| Compound | Case | Method | Remark | Isotropic part of the ²⁹Si hyperfine tensor [MHz] | Silicon-29 dipolar hyperfine coupling constant (A∥ − A_iso)/2 [MHz] |
|---|---|---|---|---|---|
| Si | Mg_Si defect, charge -1, spin 1/2, about C3v symmetry, nucleus: Si with 3 Si at 2.32 to 2.34 Å and 1 Mg at 2.51 Å, 4.17 Å from the atom with the most spin, mean of 3 alike | DD-PBE0 on HSE06 geometries | rough, as it's sensitive to the k-mesh; the isotropic part lacks core polarization | -8.54 | -4.01 |